Calculated properties

NaAsO2NH (R-3); DFT (r2SCAN); density 3.17 g/cm³; energy above competing phases 152 meV/atom; cohesive energy 3.81 eV/atom
HfSn2(0001) slab (P6222); DFT (r2SCAN) (remark: on (0001), O next to Hf, H to Hf and Sn); barrier to splitting adsorbed H2O in r2SCAN 0.53 eV; transition-state energy for splitting H2O in r2SCAN -0.491 eV; energy of H2O's fragments side by side in r2SCAN -1.48 eV